Calculated properties

TiN(111)/orthorhombic Hf0.5Zr0.5O2/TiN(111) stack with 5.6 additional O atoms per nm², Hf atom (bonded to 1 N at 2.01 Å and 6 O at 2.10 to 2.38 Å; bonded to the added N; 2.9 Å into the orthorhombic Hf0.5Zr0.5O2 from the electrode's outer plane that the polarization points towards) at N on O's site (4.0 Å into the orthorhombic Hf0.5Zr0.5O2 from the electrode's outer plane that the polarization points towards) in a stack by r²SCAN ΔSCF (remark: atoms' shifts narrowly missed their lab check; one small model of the interface; the oxide has a head-to-head domain wall; a final state screened by an electron from the metal, up to 1 eV under the poorly screened one; the oxide's binding energies are probably too high) -> difference of the Hf 4f binding energy from that of gaseous HfF4 (the solid's counted from the Fermi level, and the gas's from the vacuum level) -8.24 eV